Al diffusion along the Σ17 (410)[001] symmetric tilt grain boundary in fcc Cu by r2SCAN meta-GGA (remark: this method missed its lab check) -> energy of the substitutional Al above the most stable state of Al there 0.00 eV, energy of the pair of substitutional Al and a vacancy on Cu sites above the most stable state of Al there 0.38 eV, energy of the Al interstitial or interstitialcy above the most stable state of Al there 0.29 eV
SH⁻ formation from gaseous Ta(SH)$_{5}$ by electron-induced ion-pair dissociation, leaving Ta(SH)$_{4}$⁺ by PBE0-D3(BJ)//ωB97X-D3(BJ) (remark: not checked against measurements) -> thermochemical threshold energy at 0 K 7.19 eV